Rb2GaAlS4 (space group Fddd, #70) | r²SCAN+rVV10 | electrons per atom (filled shells, Rb 4p) 6.0 | band centre from the valence band top (filled shells, Rb 4p) -10.18 eV | electrons per atom (filled shells, Ga 4s) 0.9 | band centre from the valence band top (filled shells, Ga 4s) -7.11 eV | electrons per atom (filled shells, Ga 4p) 1.7 | electrons per atom (filled shells, Al 3p) 1.7
ScHf6N (space group C2/c) | r²SCAN | field gradient Vzz (Sc) 1.75 ×10²¹ V/m² | field gradient's asymmetry (Sc) 0.19 | quadrupole coupling size (Sc) 9.33 MHz | highest NQR line (Sc) 1.99 MHz | field gradient Vzz (N) -0.45 ×10²¹ V/m² | field gradient's asymmetry (N) 0.20